Computed values

[harmonic transition-state theory on optB88-vdW//rev-vdW-DF2] CH3C(CH2)OH(a) → CH3C(CH)OH(a) + H(a) on CoSi2(110)-Co/Si (remark: the same calculation in rev-vdW-DF2 missed its lab check on barriers): log10(k1/s⁻¹), forward step, T = 200 °C = 4.1, log10(k1/s⁻¹), forward step, T = 300 °C = 6.0, log10(k1/s⁻¹), forward step, T = 400 °C = 7.2, log10 of the backward rate constant in site⁻¹ s⁻¹ at 300 °C and unit coverages = 6.7, base-10 logarithm of the reactive sticking coefficient at 300 °C = -0.8
[LDA] TiO2:Mg (rutile, 1 Mg_Ti + 1 V_O in 8 f.u.), lowest arrangement found, (101) film clamped to the lattice of MoO2, space group P1 (remark: not checked against measurements; for one orientation of the dopants): energy cost of straining the stress-free cell = 75.4 meV per formula unit, average in-plane normal stress (positive in tension) = 9.4 GPa, strain applied to the film plane via the basal-plane lattice parameter (tension positive) = 5.46 %, in-plane epitaxial strain applied through c (positive for tension) = -6.57 %
[rev-vdW-DF2 on r²SCAN+rVV10 geometries] amorphous phase of HfSiO4, one H2O molecule, at one cell's lowest site, centred 2.01 Å from the nearest atom of the undisturbed glass, closest contact H to O 1.41 Å (remark: not checked against measurements; a learned potential made the glass; bonds of the glass change; for the intact gas, which may also react with the glass): solution energy E_sol (gas-phase reference, negative = bound) = -1.13 eV
[ωB97M-V//ωB97X-D3(BJ)] gas-phase dissociation BMe2(NHtBu) → BMe2 + NHtBu (remark: not checked against measurements): bond strength (BDE, 0 K) = 5.56 eV
[HSE06 on r²SCAN geometries] InGaZnO4 (amorphous), O atom (bonded to 2 Ga and 1 Zn; 2.82 Å from the defect) at interstitial H (charge -1; as a hydroxyl; nearest metals Zn at 2.4 Å, Ga at 2.5 Å, Ga at 2.7 Å, Zn at 2.9 Å and Zn at 2.9 Å) (remark: such values missed their lab check; a learned potential made the glass; it may ionize in a larger cell; metals trap two of the electrons, and in HSE06 such forms are almost never as stable as charge +1): ¹⁷O quadrupole coupling C_Q (eQV_zz/h) = 4.35 MHz
[CCSD(T)//ωB97X-D3(BJ)] gaseous ZrCpH, name: (cyclopentadienyl)hydridozirconium (remark: not checked against measurements): vertical ionization energy = 6.24 eV, AIE = 6.04 eV, EA_v = 0.45 eV
[PBEsol] wz-Al0.75Sc0.25N with a cation-site In concentration of 12.5%, stress-free, one quasi-random Al30Sc12In6N48 cell, uniform polarization reversal through the layered hexagonal structure (remark: not checked against measurements): ferroelectric switching barrier = 125.2 meV per formula unit, total energy change on polarization reversal with the dopant configuration frozen = 6.2 meV per formula unit, Psp (half the switching charge along c) = 115.8 μC/cm2
[r²SCAN+rVV10//rev-vdW-DF2] cyclo[CH(SiI3)CHCHCHCH]* ⟶ (Cp)* + SiI3* on NbSi2(10-12) with Si termination (remark: not checked against measurements): energy change of the surface reaction, each species adsorbed on its own = -0.60 eV
[ωB97M-V/C-PCM//B3LYP-D4] aqueous cleavage of the Si-O bond of SiH(OSiH3)2-OSiH3 (a cluster model of hydrogen silsesquioxane) by water (helped by H3PO4), 3 further explicit waters, etchant at 1 mol/L, associative path (remark: this method missed its lab check): Gibbs free energy barrier at 25 °C (largest rise from the reactants or any preceding minimum) = 80.2 kJ mol⁻¹, log10 k (Eyring, per bond, k in s⁻¹, 25 °C, 1 M etchant) = -1.2
[r²SCAN] amorphous In-Ga-Zn oxide (In:Ga:Zn = 3:1:2), O atom (bonded to 1 In, 1 Ga and 1 Zn; 3.69 Å from the defect) at an O vacancy (charge +2; the missing O was bonded to 1 In, 2 Ga and 1 Zn; nearest metals Zn at 2.0 Å, In at 2.1 Å, Ga at 2.2 Å, Ga at 2.3 Å and In at 3.7 Å) (remark: such values missed their lab check; a learned potential made the glass; includes a lasting rearrangement of the glass): ¹⁷O quadrupole coupling C_Q (eQV_zz/h) = 4.25 MHz, quadrupolar asymmetry parameter ηQ = 0.72
[HSE06] Si-I, Si interstitial complexed with a B substitutional (Si_i–B_Si), charge 0, spin 1/2, about Cs symmetry (remark: this charge is never the stable one): spin population summed over all B atoms = 0.36 electrons, spin population summed over all Si atoms = 0.64 electrons
[r²SCAN] (100) face of Si0.5Ge0.5 with a dimer reconstruction of 2×1 periodicity and one chemisorbed hydrogen per dimer atom, recoil ejection of GeH from the surface, kick 25° from the outward normal at a random open azimuth to the group GeH as a whole, which has 2 Ge-Ge and 1 Ge-Si bonds to the surface and whose Ge lies 1.45 Å below the highest atom, 1.22 nm² cell at 0 K (remark: Bader's method divides the host's own bonds unreliably): net atomic charge from Bader analysis of the Ge atom about to be kicked = 0.20 e, mean Bader charge ⟨q_Ge⟩ of its bonding partners before the recoil = -0.21 e, mean Bader charge ⟨q_Si⟩ of its bonding partners before the recoil = 0.81 e
[rev-vdW-DF2] AlH2I adsorbed on Al-terminated γ-TiAl(110) (remark: this method missed its lab check on binding energies; a bond is so stretched that an adsorbate may be little more than its pieces): ΔG_ads (harmonic approximation, 200 °C, 10 Pa) = -0.90 eV, ΔG_ads (harmonic approximation, 300 °C, 10 Pa) = -0.63 eV, ΔG_ads (harmonic approximation, 400 °C, 10 Pa) = -0.37 eV
[transition-state theory with Eckart tunneling on ωB97M-V//ωB97X-D3(BJ)] gas-phase oxidative addition Ru(chd)(CO)2 + NH3 → RuH(NH2)(chd)(CO)2, chd: 1,3-cyclohexadiene (remark: this method missed its lab check on rates; part of the path wasn't followed, so the barrier may be higher; may be far slower at low pressure): log10 P_rxn (per collision, T = 100 °C, high-pressure limit) = -17.6, log10 P_rxn (per collision, T = 200 °C, high-pressure limit) = -14.9, log10 P_rxn (per collision, T = 300 °C, high-pressure limit) = -13.0, log10 P_rxn (per collision, T = 400 °C, high-pressure limit) = -11.7
[ωB97M-V//ωB97X-D3(BJ)] the gas-phase dissociative ionization e⁻ + Pt(PF3)3 → Pt(PF3)2⁺ + PF3 + 2 e⁻ (remark: not checked against measurements): thermodynamic energy threshold E_thr at 0 K = 9.75 eV
[LAK on r²SCAN geometries] amorphous In-Ga-Zn oxide (In:Ga:Zn = 2:1:1), In atom (neighbours O at 2.13, 2.16, 2.16, 2.19, 2.22 and 2.27 Å; nearest metal In at 3.08 Å; 3.82 Å from the defect) at an O vacancy (charge +1; the missing O was bonded to 2 In and 2 Zn; nearest metals Zn at 2.2 Å, In at 2.2 Å, In at 2.3 Å, Zn at 2.5 Å and Zn at 3.5 Å) (remark: not checked against measurements; a learned potential made the glass; it may ionize in a larger cell; the isotropic part lacks core polarization; this form is never the stable one in HSE06): ¹¹⁵In isotropic hyperfine coupling constant = 73.0 MHz, smallest-magnitude eigenvalue of the In-115 hyperfine matrix = 73.0 MHz, intermediate-magnitude principal value of the ¹¹⁵In hyperfine tensor = 73.0 MHz, principal value of A(¹¹⁵In) with the largest magnitude = 73.0 MHz
[HSE06 on r²SCAN+rVV10 geometries] a 4-layer stack of H-MoTe2 in AbA BcB CbC AcA stacking, sites lettered from the bottom, anions in capitals (remark: not checked against measurements): average electrostatic potential at the atoms of layer 2 relative to those of layer 1 (layers numbered from the bottom) = -41.8 mV, average electrostatic potential at the atoms of layer 3 relative to those of layer 2 (layers numbered from the bottom) = 0.0 mV, average electrostatic potential at the atoms of layer 4 relative to those of layer 3 (layers numbered from the bottom) = 41.8 mV
[DD-r²SCAN] bixbyite Sc2O3, Al on the Sc site (AlSc), in its lowest form at each charge (remark: not checked against measurements): acceptor ionization energy (0/-) = 6.20 eV, ∂(ε(0/-1) − E_VBM)/∂P = 18 meV/GPa, pressure coefficient of the energy separation from the (0/-1) level up to the CBM = -10 meV/GPa
[ωB97M-V/SMD//B3LYP-D4] the transition state in the aqueous cleavage of the In-N bond of In(OH)2(H2O)-NH2 (a cluster model of InN) by OH⁻, 3 further explicit waters, etchant at 1 mol/L, hydrolysis; at this point: In-N breaks: Wiberg bond index of the In–N bond to the leaving group = 0.08, partial charge on the central In from IAO population analysis = 1.56 e, IAO charge q(N) of the leaving atom = -0.84 e
[ωB97X-D3(BJ)] transition state of the gas-phase reaction MoOF4 + B(OH)(OSiH3)2 → MoO(OB(OSiH3)2)F3 + HF, singlet path; second reactant: a molecular model of boron's hydroxyl; surface modeled: silica: imaginary-mode wavenumber (magnitude) = 698 1/cm, net charge of the first reactant fragment from Hirshfeld population analysis = -0.05 e
[RPBE//rev-vdW-DF2] N-covered W(110) surface (atomic N adlayer), 1.14 nm² cell (remark: the surface itself rearranges): E_f per adsorbate at 14.9 nm⁻² (average, referenced to N2(g)) = -0.72 eV, E_f per adsorbate at 15.8 nm⁻² (average, referenced to N2(g)) = -0.60 eV
[LDA] rs-MgO (16-f.u. supercell, 8 Mg replaced with Be), lowest arrangement found, stress-free, space group P1, pseudocubic axes a ≤ b ≤ c (remark: not checked against measurements; the rock-salt cell is probably only metastable; the rock-salt cell is far from its ideal form; includes local shifts around the defects): mean Mg polar displacement along the a axis = 0.033 Å, average polar shift of Mg in the b direction = 0.078 Å, polar displacement parallel to c averaged over magnesium sites = 0.173 Å, point-charge polarization with formal ionic charges = 37.1 μC/cm2
[TASK] N on O's site with added F near the interface of amorphous SiO2 on amorphous InGaZnO4 (model 2), 6.4 Å into the amorphous InGaZnO4 from interface 1 (remark: one site in one model; a metastable level in HSE06; the glass itself may hold the carrier; includes a wider rearrangement of the stack; its depth differs with its charge; the same calculation in HSE06 missed its lab check): thermodynamic charge-state transition energy (0/-1) measured from the valence band top of amorphous InGaZnO4 = 0.88 eV
[r²SCAN+rVV10] wz-Al0.67Sc0.33N with a cation-site Ga concentration of 8.33%, (0001) film at +3% biaxial strain, one quasi-random Al28Sc16Ga4N48 cell: average volume per cation = 23.54 Å³, lattice parameter ratio c/a = 1.428, average internal structural parameter u = 0.4149, mean of the two in-plane normal stresses (positive in tension) = 7.4 GPa